Within r2SCAN, NaCaPdH4 (space group I4mm) is found to have an E_form of -0.40 eV atom⁻¹. PdAs3 (space group #204) was studied in r2SCAN+rVV10, where its E_form equals -0.21 eV atom⁻¹. Within r2SCAN+rVV10, Ba4Ag3 (space group I-43d) is found to have an E_form of -0.17 eV atom⁻¹. SrZnI4 (space group I-42m) was studied in r2SCAN+rVV10, where its E_form equals -1.26 eV atom⁻¹.